When RhAg$_2$Zn$_5$ [I4/mmm, #139] is calculated with HSE06, the computed band gap is 0.0 eV.